PbMgSe2 (P4/mmm), P-1 order with 67% unlike pairs / GAM (remark: doubtful: it includes the strain energy of another functional's geometry) / energy relative to the C2/m order 74.09 meV/atom
Ag3In5 (Cm, monoclinic) / HISS (remark: doubtful) / density of states within about 0.2 eV of the Fermi level 0.286 states/eV per atom
Hf4TiV (Amm2, orthorhombic) / DFT-PBEsol / calculated band gap 0.0 eV
pyrochlore Lu2O7Os2 / MACE-MPA-0 (machine-learned potential) / volume 12 Å³/atom
Ge3PtSr (I4mm, tetragonal) / vdW-DF-cx / density of states within about 0.2 eV of the Fermi level 0.330 states/eV per atom
Co3Fe2IrTi6 (I4mm, tetragonal), -1.5% (110) biaxial strain / DFT (r2SCAN) (remark: doubtful) / volume 13 Å³/atom
S2Se2TiZr (P-3m1, trigonal) / r2SCAN+rVV10 / volume 22 Å³/atom
CoCu3 (Cmmm) / HISS / net moment 0.5 μB/atom
Cu4In3Sn3 (P3m1) / DFT-PBEsol / energy of formation 0.0 eV/atom
BrC7F4N (Pna21, orthorhombic), 1 GPa / rVV10 / mean electron mass 2.79 m_e
Al5Ni3PtRu (P4mm, tetragonal) / PET-OMat-S (machine-learned potential) / energy of formation -0.7 eV/atom
Al3Co3Ni2Ti2 (P4mm, tetragonal), uniaxial strain ∥ [100]: +3% / DFT (r2SCAN) / calculated band gap 0.0 eV